According to a collision-limit estimate on CCSD(T)//PBE0-D3(BJ), the gas-phase reaction [ZnCl(OMe)]2 → 2 ZnCl(OMe) (remark: not checked against measurements) has an upper-bound log10 k(p→∞) at 300 °C, with k in s⁻¹ of 0.1 and an upper-bound log10 k(p→∞) at 400 °C, with k in s⁻¹ of 2.9.
According to a collision-limit estimate on r²SCAN-D4//PBE0-D3(BJ), the gas-phase reaction Bi(CF3)3 → Bi(CF3)2 + CF3 (remark: not checked against measurements) has an upper-bound log10 k(p→∞) at 200 °C, with k in s⁻¹ of -0.4.
At the level of a collision-limit estimate on ωB97M(2)//PBE0-D3(BJ), the gas-phase reaction InMe2(CF3) → InMe2 + CF3 (remark: not checked against measurements) shows an upper-bound log10 k(p→∞) at 200 °C, with k in s⁻¹ of -11.9, an upper-bound log10 k(p→∞) at 300 °C, with k in s⁻¹ of -6.6 and an upper-bound log10 k(p→∞) at 400 °C, with k in s⁻¹ of -2.9.
At the level of a collision-limit estimate on ωB97M(2)//PBE0-D3(BJ), the gas-phase reaction InMe2(SiH3) → InMe2 + SiH3 (remark: not checked against measurements) shows an upper-bound log10 k(p→∞) at 200 °C, with k in s⁻¹ of -11.1, an upper-bound log10 k(p→∞) at 300 °C, with k in s⁻¹ of -6.0 and an upper-bound log10 k(p→∞) at 400 °C, with k in s⁻¹ of -2.5.
According to a collision-limit estimate on r²SCAN-D4//PBE0-D3(BJ), the gas-phase reaction Hf(iPr)(OMe)3 → Hf(OMe)3 + iPr (remark: not checked against measurements) has an upper-bound log10 k(p→∞) at 200 °C, with k in s⁻¹ of -7.8, an upper-bound log10 k(p→∞) at 300 °C, with k in s⁻¹ of -2.9 and an upper-bound log10 k(p→∞) at 400 °C, with k in s⁻¹ of 0.6.
According to a collision-limit estimate on ωB97M-V//PBE0-D3(BJ), the gas-phase reaction Hf(NCO)(OMe)3 → Hf(OMe)3 + NCO (remark: not checked against measurements) has an upper-bound log10 k(p→∞) at 200 °C, with k in s⁻¹ of -38.6, an upper-bound log10 k(p→∞) at 300 °C, with k in s⁻¹ of -28.4 and an upper-bound log10 k(p→∞) at 400 °C, with k in s⁻¹ of -21.3.
According to a collision-limit estimate on r²SCAN-D4//PBE0-D3(BJ), the gas-phase reaction NbCl5(NH3) → NbCl5 + NH3 (remark: not checked against measurements) has an upper-bound log10 k(p→∞) at 200 °C, with k in s⁻¹ of 5.6, an upper-bound log10 k(p→∞) at 300 °C, with k in s⁻¹ of 7.5 and an upper-bound log10 k(p→∞) at 400 °C, with k in s⁻¹ of 8.9.
According to a collision-limit estimate on CCSD(T)//PBE0-D3(BJ), the gas-phase reaction Cr(OAc)3 → Cr(OAc)2 + OAc (remark: not checked against measurements; the program warned about an electronic state) has an upper-bound log10 k(p→∞) at 200 °C, with k in s⁻¹ of -19.8, an upper-bound log10 k(p→∞) at 300 °C, with k in s⁻¹ of -12.8 and an upper-bound log10 k(p→∞) at 400 °C, with k in s⁻¹ of -8.0.
According to a collision-limit estimate on ωB97M(2)//PBE0-D3(BJ), the gas-phase reaction Sc(iPr)3 → Sc(iPr)2 + iPr (remark: not checked against measurements) has an upper-bound log10 k(p→∞) at 400 °C, with k in s⁻¹ of -1.1.
At the level of a collision-limit estimate on ωB97M(2)//PBE0-D3(BJ), the gas-phase reaction Pt(CO)3(PH3) → Pt(CO)2(PH3) + CO (remark: not checked against measurements) shows an upper-bound log10 k(p→∞) at 200 °C, with k in s⁻¹ of 10.9 and an upper-bound log10 k(p→∞) at 300 °C, with k in s⁻¹ of 12.2.
At the level of a collision-limit estimate on CCSD(T)//PBE0-D3(BJ), the gas-phase reaction LaCp2Ph → LaCp2 + Ph (remark: not checked against measurements; a large T1 diagnostic) shows an upper-bound log10 k(p→∞) at 200 °C, with k in s⁻¹ of -17.5, an upper-bound log10 k(p→∞) at 300 °C, with k in s⁻¹ of -11.0 and an upper-bound log10 k(p→∞) at 400 °C, with k in s⁻¹ of -6.4.
At the level of a collision-limit estimate on PBE0-D3(BJ), the gas-phase reaction Mo(CO)5(NCMe) → Mo(CO)5 + MeCN (NCMe: acetonitrile) (remark: not checked against measurements) shows an upper-bound log10 k(p→∞) at 200 °C, with k in s⁻¹ of 3.6, an upper-bound log10 k(p→∞) at 300 °C, with k in s⁻¹ of 6.1 and an upper-bound log10 k(p→∞) at 400 °C, with k in s⁻¹ of 7.8.
According to a collision-limit estimate on PBE0-D3(BJ), the gas-phase reaction AlH3(thf) → AlH3 + THF (thf: tetrahydrofuran) (remark: not checked against measurements) has an upper-bound log10 k(p→∞) at 200 °C, with k in s⁻¹ of 5.4, an upper-bound log10 k(p→∞) at 300 °C, with k in s⁻¹ of 7.4 and an upper-bound log10 k(p→∞) at 400 °C, with k in s⁻¹ of 8.8.
At the level of a collision-limit estimate on CCSD(T)//PBE0-D3(BJ), the gas-phase reaction WOCl4(NCMe) → WOCl4 + MeCN (NCMe: acetonitrile) (remark: not checked against measurements) shows an upper-bound log10 k(p→∞) at 200 °C, with k in s⁻¹ of 10.2, an upper-bound log10 k(p→∞) at 300 °C, with k in s⁻¹ of 11.5 and an upper-bound log10 k(p→∞) at 400 °C, with k in s⁻¹ of 12.3.
At the level of a collision-limit estimate on CCSD(T)//PBE0-D3(BJ), the gas-phase reaction Hf(NEt2)(OMe)3 → Hf(OMe)3 + NEt2 (remark: not checked against measurements) shows an upper-bound log10 k(p→∞) at 200 °C, with k in s⁻¹ of -21.7, an upper-bound log10 k(p→∞) at 300 °C, with k in s⁻¹ of -14.4 and an upper-bound log10 k(p→∞) at 400 °C, with k in s⁻¹ of -9.2.
At the level of a collision-limit estimate on CCSD(T)//PBE0-D3(BJ), the gas-phase reaction In(allyl) → In + allyl (remark: not checked against measurements; spin-orbit coupling is treated only roughly; the program warned about an electronic state) shows an upper-bound log10 k(p→∞) at 300 °C, with k in s⁻¹ of -0.8.
At the level of a collision-limit estimate on ωB97M(2)//PBE0-D3(BJ), the gas-phase reaction [La(OMe)3]2 → 2 La(OMe)3 (remark: not checked against measurements) shows an upper-bound log10 k(p→∞) at 200 °C, with k in s⁻¹ of -4.9, an upper-bound log10 k(p→∞) at 300 °C, with k in s⁻¹ of -0.7 and an upper-bound log10 k(p→∞) at 400 °C, with k in s⁻¹ of 2.2.
According to a collision-limit estimate on PBE0-D3(BJ), the gas-phase reaction Mo(PF3)6 → Mo(PF3)5 + PF3 (remark: not checked against measurements) has an upper-bound log10 k(p→∞) at 200 °C, with k in s⁻¹ of 0.1.
According to a collision-limit estimate on ωB97M-V//PBE0-D3(BJ), the gas-phase reaction [AlMe2(OMe)]2 → 2 AlMe2(OMe) (remark: not checked against measurements) has an upper-bound log10 k(p→∞) at 200 °C, with k in s⁻¹ of -5.9, an upper-bound log10 k(p→∞) at 300 °C, with k in s⁻¹ of -1.3 and an upper-bound log10 k(p→∞) at 400 °C, with k in s⁻¹ of 1.9.
According to a collision-limit estimate on ωB97M-V//PBE0-D3(BJ), the gas-phase reaction La(Me-amd)3 → La(Me-amd)2 + Me-amd (Me-amd: N,N'-dimethylacetamidinato) (remark: not checked against measurements) has an upper-bound log10 k(p→∞) at 200 °C, with k in s⁻¹ of -30.8, an upper-bound log10 k(p→∞) at 300 °C, with k in s⁻¹ of -21.9 and an upper-bound log10 k(p→∞) at 400 °C, with k in s⁻¹ of -15.7.
According to a collision-limit estimate on CCSD(T)//PBE0-D3(BJ), the gas-phase reaction RhF2 → RhF + F (remark: not checked against measurements; spin-orbit coupling is treated only roughly; the program warned about an electronic state) has an upper-bound log10 k(p→∞) at 200 °C, with k in s⁻¹ of -31.2, an upper-bound log10 k(p→∞) at 300 °C, with k in s⁻¹ of -22.9 and an upper-bound log10 k(p→∞) at 400 °C, with k in s⁻¹ of -17.0.
At the level of a collision-limit estimate on r²SCAN-D4//PBE0-D3(BJ), the gas-phase reaction CaMe2 → CaMe + Me (remark: not checked against measurements) shows an upper-bound log10 k(p→∞) at 200 °C, with k in s⁻¹ of -5.3, an upper-bound log10 k(p→∞) at 300 °C, with k in s⁻¹ of -1.6 and an upper-bound log10 k(p→∞) at 400 °C, with k in s⁻¹ of 1.0.
At the level of a collision-limit estimate on PBE0-D3(BJ), the gas-phase reaction Ti(OMe)4 → Ti(OMe)3 + OMe (remark: not checked against measurements) shows an upper-bound log10 k(p→∞) at 200 °C, with k in s⁻¹ of -21.3, an upper-bound log10 k(p→∞) at 300 °C, with k in s⁻¹ of -14.1 and an upper-bound log10 k(p→∞) at 400 °C, with k in s⁻¹ of -9.1.